Relaxed structures from a DFT study of a regular O atom (as a self-trapping site) near the interface of amorphous HfO2 on amorphous InGaZn4O7

They can include metastable forms and reference structures, such as a clean host or a free molecule. Learned potentials proposed many of the starting structures, and made any amorphous part.

A periodic cell (Ga11Hf40In11O157Zn44, charge +1, net moment 1 μB), relaxed in r2SCAN:
263
Lattice="11 0 0 0 11 0 0 0 26.5684" pbc="T T T"
O 4.377 8.652 0.208
O 10.957 7.099 0.541
O 2.948 6.505 0.712
O 9.726 9.472 0.843
In 1.453 2.486 0.891
O 6.787 8.957 0.902
Zn 7.354 7.098 1.13
Zn 0.172 10.751 1.071
O 6.185 5.545 1.325
Zn 5.912 1.791 1.463
O 1.297 4.461 1.498
O 1.866 9.96 1.545
O 5.168 10.985 1.504
Zn 2.86 8.364 1.561
In 8.009 10.492 1.592
O 10.856 1.546 2.035
Zn 4.444 6.007 2.006
Zn 3.338 0.058 2.184
Zn 10.186 7.908 2.18
O 7.808 1.429 2.307
O 2.63 1.85 2.506
Zn 5.551 9.13 2.504
O 5.395 3.253 2.579
O 8.908 4.117 2.682
Zn 6.934 4.361 2.71
Ga 9.302 2.353 2.788
O 8.44 7.253 2.78
O 4.269 7.787 2.917
Zn 1.48 5.174 3.241
O 3.46 5.411 3.629
O 0.124 6.516 3.643
O 7.06 9.95 3.569
Zn 0.988 1.837 3.741
In 3.744 3.211 3.76
O 10.269 9.179 3.898
O 4.015 10.569 4.016
In 9.055 5.71 4.127
Zn 5.811 0.231 4.389
O 9.971 1.877 4.522
O 1.725 3.524 4.456
Zn 8.227 8.701 4.469
O 7.103 4.882 4.629
Ga 3.623 7.027 4.647
O 2.203 8.353 4.564
Zn 10.16 10.938 4.728
Ga 0.414 7.964 4.763
O 5.05 2.056 5.031
O 1.283 0.293 5.099
Ga 2.754 10.027 5.17
Zn 6.385 3.361 5.482
O 8.291 7.2 5.669
O 5.062 7.373 5.741
Zn 1.063 4.695 5.931
O 10.066 4.967 5.864
Zn 9.578 3.075 6.114
Zn 6.545 6.142 6.107
O 8.903 10.383 6.099
O 2.404 6.104 6.256
O 6.027 10.845 6.383
Ga 1.195 1.357 6.646
O 0.107 7.942 6.57
O 7.786 2.422 6.732
Zn 5.382 8.988 6.746
Zn 4.692 1.304 6.769
Ga 7.709 0.505 6.936
O 0.474 3.003 6.932
O 5.357 4.496 6.875
O 3.309 9.492 6.885
In 9.479 6.583 7.328
O 2.867 1.136 7.397
Zn 10.219 9.571 7.371
Zn 3.729 5.309 7.483
Zn 2.006 7.677 7.548
O 0.097 0.317 7.703
O 7.634 5.536 7.964
In 6.593 3.659 8.416
O 6.364 8.352 8.351
O 5.245 2.022 8.503
Ga 2.677 10.47 8.463
O 7.718 0.28 8.748
Zn 0.652 3.893 8.725
O 10.694 5.576 8.733
O 9.417 8.395 8.749
O 3.5 6.911 8.841
O 1.464 9.105 8.829
O 2.615 4.159 8.878
Zn 3.329 2.369 9.201
Ga 0.242 0.938 9.441
Zn 4.644 8.37 9.445
Zn 5.758 0.55 9.623
In 6.741 6.469 9.601
O 4.206 10.262 9.591
O 2.048 0.789 9.826
O 10.679 2.61 9.816
In 7.724 9.353 9.793
O 5.349 4.905 10.02
In 10.96 8.952 10.311
Zn 8.278 1.369 10.417
O 7.375 3.133 10.404
In 3.291 5.521 10.441
O 10.111 10.886 10.383
Ga 10.286 5.927 10.465
O 8.433 6.133 10.876
O 6.054 8.003 10.856
O 4.077 2.11 11.036
O 0.551 7.116 11.069
O 6.916 10.992 11.093
Zn 5.577 3.366 11.353
O 8.943 8.872 11.499
In 3.326 10.998 11.519
Zn 8.415 4.283 11.637
O 10.415 4.566 11.728
Zn 10.772 2.643 11.773
O 1.584 9.806 11.921
O 2.284 4.603 12.07
O 3.709 6.893 12.098
Zn 2.07 7.967 12.167
Zn 9.408 10.639 12.235
O 9.085 1.614 12.285
Zn 2.746 2.68 12.393
Zn 8.289 7.394 12.54
Ga 5.165 7.957 12.559
O 4.701 9.746 12.581
Zn 6.37 10.784 12.932
O 1.018 1.841 12.978
Zn 0.573 5.457 13.061
O 5.141 4.017 13.156
O 6.533 7.031 13.418
O 3.705 0.953 13.453
O 8.177 4.118 13.566
Zn 3.492 5.143 13.591
Zn 1.038 10.886 13.681
O 6.536 1.616 13.774
Ga 8.262 2.283 13.846
O 1.376 7.136 13.769
O 9.531 6.681 13.884
O 10.2 9.992 13.871
Zn 6.473 5.09 13.98
Zn 10.733 8.141 14.305
O 7.142 9.589 14.279
O 2.956 3.227 14.4
O 10.934 4.29 14.64
Zn 4.068 10.273 14.592
Hf 4.803 2.242 14.667
O 4.5 8.224 14.729
O 2.168 9.75 14.884
Hf 1.141 2.715 14.986
O 9.291 1.534 15.174
Hf 9.275 5.272 15.336
O 3.106 5.777 15.415
Hf 2.56 7.732 15.407
Hf 8.723 10.342 15.353
Hf 6.489 7.848 15.514
O 0.959 0.885 15.613
O 7.253 5.903 15.614
O 4.753 0.696 16.016
O 5.117 3.78 16.022
O 0.622 7.964 16.146
O 8.445 8.36 16.111
O 8.195 3.775 16.24
O 7.52 0.465 16.546
O 10.22 10.023 16.616
O 1.84 3.33 16.824
Hf 1.285 10.288 16.854
O 5.353 6.549 17.017
O 5.85 9.094 17.007
Hf 3.397 4.649 17.085
O 9.802 6.035 17.133
Hf 8.726 2.07 17.204
O 2.874 8.768 17.194
Hf 6.59 4.71 17.368
Hf 10.062 8.048 17.435
Hf 5.828 0.055 17.654
O 1.925 0.694 18.089
O 10.246 3.516 18.062
Hf 4.442 7.917 18.177
O 10.129 1.036 18.308
O 7.226 2.835 18.32
O 2.955 6.204 18.314
Hf 0.901 2.307 18.515
O 4.87 4.24 18.492
O 0.29 9.398 18.634
O 7.668 5.804 18.759
O 8.736 8.643 18.928
O 7.467 0.245 19.012
O 4.718 9.863 18.977
O 5.076 1.476 19.223
Hf 9.553 5.096 19.181
O 2.288 3.766 19.271
O 0.297 6.846 19.351
Hf 9.345 10.59 19.546
O 5.618 7.399 19.821
Hf 4.17 3.216 20.084
Hf 1.841 5.647 20.088
Hf 7.181 1.952 20.288
Hf 7.646 7.647 20.285
Hf 1.041 8.729 20.339
O 8.626 3.609 20.369
O 0.595 1.98 20.53
O 2.372 10.277 20.528
O 2.744 7.566 20.608
Hf 4.331 10.958 20.555
O 10.93 4.663 20.747
O 8.95 1.079 20.853
O 8.984 6.386 20.939
O 5.886 3.376 21.121
O 3.602 5.044 21.141
O 10.849 10.299 21.059
O 3.288 1.648 21.184
O 8.301 9.473 21.307
O 6.142 0.486 21.443
Hf 9.965 2.7 21.573
Hf 4.669 7.388 21.627
Hf 1.544 0.66 21.802
O 4.684 9.42 21.906
O 10.958 7.955 22.069
O 6.674 7.892 22.173
O 1.44 5.895 22.348
Hf 10.241 5.868 22.452
O 7.892 2.522 22.684
O 5.556 5.791 22.697
Hf 6.57 10.001 22.719
Hf 9.822 9.832 22.833
O 10.831 1.159 22.946
Hf 6.576 4.032 22.962
O 1.706 9.738 22.998
O 1.827 3.436 23.065
O 10.367 3.911 23.208
Hf 3.28 4.95 23.171
O 3.532 7.191 23.349
O 8.234 5.453 23.394
Hf 1.507 7.711 23.474
O 4.621 3.451 23.64
O 8.257 10.868 23.567
O 2.29 1.119 23.752
O 8.786 8.25 23.8
Hf 7.077 7.047 24.136
O 5.727 0.583 24.249
Hf 0.523 2.449 24.523
O 10.951 6.699 24.471
O 6.005 8.85 24.518
Hf 7.742 1.483 24.677
O 10.8 9.599 24.676
Hf 4.05 1.896 24.893
Zn 9.138 4.124 24.911
O 2.5 5.664 24.931
O 7.176 3.569 24.973
Hf 1.83 10.445 24.962
O 9.537 2.085 25.118
O 5.549 6.107 25.283
O 2.171 8.436 25.266
Hf 3.89 7.207 25.553
Hf 9.838 8.072 25.649
O 3.644 0.011 25.708
O 2.384 2.871 25.653
O 10.971 4.096 25.758
O 8.183 6.944 25.91
O 0.786 0.846 26.039
Hf 5.559 10.184 26.079
O 7.302 0.361 26.323
Zn 5.913 4.396 26.294
O 5.13 2.59 26.389
Hf 1.102 5.613 26.434

A periodic cell (Ga11Hf40In11O157Zn44, charge +1, net moment 1 μB), relaxed in r2SCAN:
263
Lattice="11 0 0 0 11 0 0 0 26.5684" pbc="T T T"
O 4.412 8.594 0.095
O 2.973 6.451 0.634
O 10.987 7.121 0.595
In 1.488 2.529 0.839
O 6.775 8.957 0.918
O 9.721 9.493 0.917
Zn 0.137 10.809 1.059
Zn 7.345 7.104 1.163
O 6.175 5.547 1.31
O 1.897 9.982 1.291
Zn 5.896 1.79 1.44
Zn 2.876 8.361 1.412
O 1.293 4.482 1.472
O 5.183 10.968 1.511
In 7.982 10.502 1.612
O 10.859 1.582 2.022
Zn 4.425 6.001 1.971
Zn 3.325 0.055 2.111
Zn 10.176 7.92 2.219
O 7.795 1.443 2.312
O 2.629 1.851 2.464
Zn 5.534 9.136 2.521
O 5.38 3.254 2.559
O 8.895 4.127 2.681
Zn 6.92 4.359 2.7
Ga 9.296 2.362 2.779
O 8.427 7.263 2.809
O 4.22 7.802 2.849
Zn 1.465 5.178 3.222
O 3.448 5.421 3.609
O 7.04 9.951 3.587
Zn 0.984 1.845 3.711
In 3.731 3.214 3.739
O 0.114 6.509 3.664
O 10.272 9.18 3.924
O 3.982 10.578 3.972
In 9.038 5.709 4.136
Zn 5.778 0.242 4.375
O 1.717 3.527 4.436
O 9.96 1.88 4.516
Zn 8.215 8.71 4.493
O 7.081 4.886 4.62
Ga 3.615 7.049 4.598
O 2.192 8.363 4.559
Zn 10.152 10.946 4.731
Ga 0.411 7.955 4.782
O 5.029 2.065 5.024
O 1.279 0.307 5.084
Ga 2.747 10.039 5.158
Zn 6.369 3.366 5.48
O 8.273 7.2 5.684
O 5.056 7.396 5.688
Zn 1.05 4.696 5.917
O 10.05 4.964 5.869
Zn 9.567 3.07 6.109
Zn 6.523 6.15 6.095
O 8.89 10.384 6.098
O 2.385 6.103 6.257
O 6.009 10.852 6.371
Ga 1.19 1.361 6.636
O 0.097 7.939 6.585
O 7.772 2.424 6.727
Zn 5.37 8.99 6.735
Zn 4.681 1.312 6.767
Ga 7.69 0.506 6.929
O 0.468 3.006 6.925
O 5.353 4.513 6.875
O 3.306 9.506 6.872
In 9.468 6.578 7.334
O 2.858 1.143 7.394
Zn 10.204 9.573 7.37
Zn 3.71 5.305 7.473
Zn 1.993 7.669 7.553
O 0.097 0.315 7.697
O 7.633 5.528 7.974
O 6.354 8.35 8.338
In 6.589 3.661 8.415
O 5.238 2.028 8.501
Ga 2.675 10.473 8.458
O 7.706 0.279 8.743
Zn 0.65 3.895 8.717
O 10.695 5.579 8.734
O 3.498 6.91 8.838
O 9.408 8.399 8.752
O 1.468 9.105 8.83
O 2.613 4.16 8.88
Zn 3.323 2.37 9.204
Ga 0.244 0.939 9.435
Zn 4.641 8.371 9.435
Zn 5.758 0.553 9.619
In 6.741 6.469 9.602
O 4.206 10.265 9.587
O 2.048 0.79 9.824
O 10.684 2.611 9.815
In 7.716 9.355 9.793
O 5.351 4.904 10.028
In 10.956 8.956 10.306
Zn 8.282 1.365 10.419
O 7.376 3.129 10.405
In 3.296 5.522 10.441
O 10.109 10.893 10.381
Ga 10.289 5.927 10.467
O 6.058 8.011 10.848
O 8.436 6.132 10.878
O 4.077 2.111 11.039
O 0.55 7.122 11.067
O 6.916 10.996 11.093
Zn 5.58 3.365 11.357
In 3.333 0 11.519
O 8.946 8.879 11.499
Zn 8.422 4.277 11.633
O 10.422 4.565 11.727
Zn 10.779 2.639 11.773
O 1.589 9.812 11.921
O 2.294 4.606 12.074
O 3.716 6.9 12.095
Zn 2.072 7.97 12.157
Zn 9.417 10.639 12.242
O 9.091 1.613 12.289
Zn 2.748 2.681 12.397
Zn 8.301 7.396 12.537
Ga 5.173 7.962 12.554
O 4.713 9.751 12.582
Zn 6.384 10.787 12.938
O 1.022 1.842 12.987
Zn 0.582 5.455 13.059
O 5.152 4.021 13.163
O 6.544 7.042 13.413
O 3.717 0.956 13.458
O 8.189 4.118 13.564
Zn 3.498 5.14 13.601
Zn 1.044 10.89 13.684
O 6.545 1.62 13.782
O 1.384 7.136 13.761
Ga 8.273 2.284 13.852
O 9.539 6.684 13.883
O 10.21 9.994 13.881
Zn 6.489 5.101 13.966
Zn 10.742 8.141 14.311
O 7.163 9.598 14.29
O 2.963 3.229 14.399
O 10.946 4.293 14.643
Zn 4.076 10.277 14.593
Hf 4.811 2.247 14.67
O 4.515 8.231 14.732
O 2.174 9.755 14.88
Hf 1.15 2.718 14.997
O 9.302 1.537 15.183
Hf 9.286 5.275 15.333
O 3.113 5.778 15.427
Hf 2.57 7.733 15.391
Hf 8.743 10.338 15.375
Hf 6.511 7.857 15.514
O 0.97 0.89 15.632
O 7.264 5.908 15.607
O 4.768 0.703 16.02
O 5.123 3.784 16.037
O 0.635 7.947 16.144
O 8.465 8.357 16.129
O 8.201 3.78 16.236
O 7.543 0.464 16.569
O 10.245 10.011 16.634
O 1.862 3.328 16.829
Hf 1.307 10.283 16.862
O 5.371 6.557 17.011
O 5.877 9.104 17.015
Hf 3.402 4.66 17.108
O 9.807 6.025 17.135
Hf 8.74 2.083 17.209
O 2.886 8.769 17.174
Hf 6.593 4.712 17.355
Hf 10.098 8.037 17.458
Hf 5.838 0.073 17.663
O 10.268 3.5 18.046
O 1.949 0.683 18.105
Hf 4.46 7.936 18.156
O 10.132 1.024 18.317
O 7.241 2.854 18.323
O 2.968 6.222 18.339
Hf 0.924 2.295 18.525
O 4.887 4.269 18.504
O 0.342 9.377 18.645
O 7.678 5.835 18.764
O 7.459 0.257 19.041
O 8.769 8.648 18.957
O 4.688 9.889 18.954
O 5.084 1.495 19.222
Hf 9.584 5.086 19.176
O 2.309 3.778 19.264
O 0.279 6.82 19.336
Hf 9.34 10.614 19.558
O 5.591 7.414 19.813
Hf 4.192 3.234 20.096
Hf 1.831 5.651 20.091
Hf 7.636 7.56 20.202
Hf 7.19 1.983 20.313
O 8.661 3.597 20.361
Hf 1.024 8.759 20.39
O 0.61 1.947 20.522
O 2.376 10.287 20.626
Hf 4.339 10.971 20.553
O 10.951 4.633 20.727
O 2.712 7.556 20.658
O 8.947 1.085 20.88
O 8.992 6.346 20.923
O 5.908 3.44 21.11
O 10.803 10.29 21.065
O 3.327 1.664 21.194
O 3.576 5.004 21.232
O 8.207 9.455 21.364
O 6.121 0.542 21.459
Hf 10.011 2.711 21.571
Hf 4.605 7.384 21.624
Hf 1.584 0.715 21.88
O 4.761 9.4 21.854
O 6.819 7.838 22.143
O 10.928 7.948 22.092
O 1.386 5.899 22.327
Hf 10.213 5.872 22.464
O 5.82 5.976 22.551
O 7.835 2.547 22.677
Hf 6.599 10.056 22.713
O 1.694 3.161 22.912
Hf 9.915 9.868 22.926
O 10.823 1.114 22.967
Hf 6.576 4.08 22.975
Hf 2.888 4.609 23.149
O 1.546 9.71 23.056
O 10.283 3.921 23.202
O 8.273 5.496 23.448
O 3.578 7.287 23.362
Hf 1.534 7.681 23.476
O 4.637 3.522 23.62
O 8.289 10.902 23.56
O 2.382 0.945 23.812
O 8.852 8.297 23.866
O 5.742 0.587 24.225
Hf 7.173 7.099 24.189
Hf 0.521 2.437 24.507
O 10.963 6.721 24.514
O 6.075 8.884 24.472
Hf 7.746 1.5 24.683
Hf 4.079 1.881 24.842
O 2.448 5.668 24.836
O 10.768 9.712 24.829
Zn 9.15 4.133 24.92
O 7.197 3.582 24.975
O 9.54 2.085 25.125
Hf 1.855 10.411 25.081
O 5.62 6.081 25.213
O 2.15 8.38 25.29
O 2.412 2.927 25.548
Hf 3.924 7.128 25.456
O 10.996 4.099 25.735
Hf 9.879 8.11 25.712
O 3.696 0.04 25.78
O 8.221 6.983 25.972
O 0.824 0.911 26.062
Hf 5.574 10.172 26.067
O 7.306 0.363 26.32
Zn 5.921 4.389 26.28
O 5.136 2.585 26.363
Hf 1.099 5.648 26.404

A periodic cell (Ga11Hf40In11O157Zn44, charge +1, net moment 1 μB), relaxed in HSE06:
263
Lattice="11 0 0 0 11 0 0 0 26.5684" pbc="T T T"
O 4.38 8.658 0.191
O 10.962 7.1 0.532
O 2.947 6.516 0.691
O 9.729 9.477 0.849
In 1.467 2.494 0.888
O 6.787 8.957 0.898
Zn 7.357 7.094 1.125
Zn 0.18 10.761 1.068
O 6.176 5.546 1.321
Zn 5.921 1.79 1.447
O 1.306 4.467 1.472
Zn 2.861 8.375 1.534
O 5.162 10.987 1.492
O 1.867 9.968 1.561
In 8.005 10.488 1.573
O 10.876 1.565 2.025
Zn 4.437 6.031 1.998
Zn 3.337 0.073 2.195
Zn 10.194 7.898 2.182
O 7.837 1.416 2.278
O 2.637 1.869 2.498
Zn 5.547 9.146 2.493
O 5.407 3.235 2.587
O 8.905 4.111 2.692
Zn 6.927 4.369 2.714
Ga 9.312 2.351 2.772
O 8.451 7.233 2.78
O 4.258 7.804 2.909
Zn 1.49 5.174 3.218
O 3.47 5.419 3.626
O 7.063 9.949 3.56
Zn 0.996 1.848 3.742
O 0.129 6.51 3.652
In 3.754 3.217 3.75
O 10.273 9.17 3.911
O 4.01 10.574 4.026
In 9.058 5.696 4.131
Zn 5.805 0.218 4.407
O 1.742 3.536 4.441
Zn 8.232 8.669 4.424
O 9.977 1.876 4.503
O 7.106 4.879 4.63
Ga 3.63 7.037 4.637
O 2.202 8.349 4.591
Zn 10.158 10.937 4.733
Ga 0.413 7.953 4.773
O 5.038 2.076 5.039
O 1.292 0.303 5.106
Ga 2.751 10.028 5.178
Zn 6.385 3.367 5.505
O 8.299 7.19 5.666
O 5.066 7.385 5.727
Zn 1.065 4.686 5.922
O 10.065 4.962 5.862
Zn 9.586 3.064 6.105
Zn 6.543 6.145 6.096
O 8.913 10.417 6.116
O 2.404 6.094 6.269
O 6.031 10.855 6.39
O 0.096 7.931 6.575
Ga 1.204 1.347 6.66
O 7.79 2.425 6.742
Zn 4.691 1.317 6.775
Zn 5.376 8.989 6.763
Ga 7.705 0.516 6.949
O 0.482 2.992 6.929
O 5.37 4.509 6.896
O 3.31 9.505 6.891
In 9.475 6.571 7.325
O 2.871 1.131 7.41
Zn 10.202 9.566 7.366
Zn 3.725 5.307 7.501
Zn 2.004 7.665 7.556
O 0.129 0.294 7.718
O 7.638 5.539 7.988
In 6.59 3.671 8.431
O 6.357 8.353 8.371
O 5.255 2.032 8.508
Ga 2.675 10.463 8.476
Zn 0.65 3.891 8.727
O 10.681 5.573 8.737
O 9.405 8.392 8.746
O 7.714 0.27 8.756
O 1.475 9.091 8.845
O 2.618 4.155 8.902
O 3.502 6.901 8.861
Zn 3.333 2.362 9.212
Ga 0.259 0.922 9.451
Zn 4.641 8.362 9.471
Zn 5.752 0.539 9.615
In 6.746 6.469 9.612
O 4.202 10.257 9.603
O 2.058 0.778 9.835
O 10.701 2.592 9.819
In 7.717 9.352 9.797
O 5.357 4.91 10.033
In 10.942 8.941 10.283
Zn 8.26 1.367 10.429
O 7.371 3.136 10.406
O 10.131 10.87 10.389
In 3.308 5.515 10.453
Ga 10.276 5.929 10.466
O 8.429 6.127 10.881
O 6.062 7.99 10.864
O 4.077 2.098 11.046
O 0.517 7.133 11.073
O 6.914 10.986 11.09
Zn 5.57 3.36 11.359
O 8.931 8.869 11.485
In 3.331 10.992 11.531
Zn 8.424 4.28 11.639
O 10.42 4.565 11.718
Zn 10.768 2.637 11.773
O 1.6 9.821 11.941
O 2.3 4.611 12.078
O 3.702 6.917 12.072
Zn 2.05 7.969 12.163
Zn 9.418 10.624 12.23
O 9.082 1.609 12.286
Zn 2.75 2.683 12.402
Zn 8.287 7.394 12.542
Ga 5.16 7.955 12.559
O 4.703 9.742 12.588
Zn 6.363 10.787 12.932
O 1.021 1.852 12.983
Zn 0.56 5.456 13.07
O 5.142 4.017 13.167
O 6.525 7.037 13.426
O 3.717 0.95 13.457
O 8.177 4.111 13.567
Zn 3.486 5.125 13.613
Zn 1.038 10.879 13.687
O 6.535 1.618 13.777
Ga 8.258 2.279 13.843
O 1.376 7.137 13.773
O 9.528 6.676 13.892
O 10.19 9.989 13.877
Zn 6.482 5.091 13.981
Zn 10.729 8.137 14.315
O 7.145 9.596 14.286
O 2.956 3.215 14.414
O 10.927 4.284 14.646
Zn 4.061 10.27 14.604
Hf 4.804 2.24 14.672
O 4.492 8.217 14.737
O 2.167 9.748 14.905
Hf 1.134 2.708 14.985
O 9.272 1.535 15.178
Hf 9.271 5.272 15.348
O 3.094 5.774 15.43
Hf 2.554 7.729 15.413
Hf 8.72 10.343 15.363
Hf 6.488 7.853 15.514
O 0.947 0.882 15.61
O 7.255 5.907 15.618
O 4.761 0.7 16.02
O 5.11 3.782 16.03
O 8.446 8.363 16.113
O 8.187 3.784 16.25
O 0.617 7.967 16.151
O 7.523 0.463 16.561
O 10.217 10.02 16.62
O 1.824 3.325 16.82
Hf 1.277 10.285 16.856
O 5.364 6.554 17.02
O 5.846 9.097 17.005
Hf 3.385 4.636 17.094
O 9.8 6.038 17.145
Hf 8.721 2.077 17.207
O 2.871 8.759 17.199
Hf 6.579 4.714 17.369
Hf 10.057 8.053 17.439
Hf 5.83 0.056 17.657
O 1.912 0.697 18.083
O 10.238 3.511 18.057
Hf 4.449 7.923 18.171
O 10.117 1.038 18.311
O 7.223 2.834 18.322
O 2.959 6.201 18.314
Hf 0.893 2.306 18.512
O 4.865 4.236 18.491
O 0.281 9.401 18.636
O 7.663 5.804 18.769
O 8.735 8.643 18.934
O 7.461 0.242 19.021
O 4.718 9.865 18.973
O 5.077 1.471 19.225
O 2.292 3.766 19.245
Hf 9.536 5.083 19.186
O 0.318 6.865 19.368
Hf 9.339 10.591 19.548
O 5.623 7.412 19.822
Hf 4.165 3.213 20.081
Hf 1.85 5.652 20.076
Hf 7.174 1.947 20.289
Hf 7.65 7.639 20.285
Hf 1.04 8.727 20.335
O 8.627 3.601 20.369
O 0.591 1.981 20.528
O 2.375 10.275 20.53
O 2.75 7.566 20.606
Hf 4.332 10.959 20.551
O 10.934 4.664 20.733
O 8.944 1.076 20.854
O 8.996 6.38 20.928
O 5.881 3.373 21.117
O 3.583 5.019 21.128
O 10.846 10.296 21.056
O 3.284 1.642 21.173
O 8.3 9.466 21.312
O 6.137 0.485 21.441
Hf 9.961 2.689 21.573
Hf 4.669 7.409 21.62
Hf 1.541 0.657 21.794
O 4.693 9.427 21.905
O 10.956 7.959 22.071
O 6.675 7.882 22.173
O 1.443 5.902 22.344
Hf 10.259 5.858 22.433
O 7.878 2.52 22.68
O 5.51 5.78 22.68
Hf 6.577 10 22.714
Hf 9.822 9.824 22.829
O 10.836 1.168 22.939
Hf 6.573 4.039 22.953
O 1.697 9.742 22.989
O 1.839 3.443 23.061
O 10.36 3.915 23.193
Hf 3.311 4.977 23.158
O 3.53 7.203 23.34
O 8.209 5.462 23.374
Hf 1.503 7.714 23.469
O 4.62 3.46 23.639
O 8.259 10.867 23.562
O 2.285 1.126 23.743
O 8.787 8.26 23.809
Hf 7.089 7.058 24.141
O 5.733 0.591 24.248
Hf 0.517 2.447 24.525
O 10.954 6.703 24.467
O 6.011 8.86 24.507
Hf 7.739 1.483 24.664
O 10.809 9.593 24.67
Hf 4.048 1.902 24.887
Zn 9.136 4.119 24.893
O 2.508 5.674 24.916
Hf 1.834 10.454 24.943
O 7.177 3.57 24.959
O 9.535 2.088 25.108
O 5.55 6.119 25.268
O 2.178 8.445 25.251
Hf 3.889 7.218 25.538
Hf 9.847 8.076 25.648
O 3.648 0.016 25.687
O 2.38 2.867 25.651
O 10.973 4.1 25.74
O 8.194 6.947 25.907
O 0.79 0.847 26.028
Hf 5.56 10.191 26.071
O 7.301 0.36 26.312
Zn 5.912 4.403 26.279
O 5.128 2.597 26.378
Hf 1.104 5.615 26.41
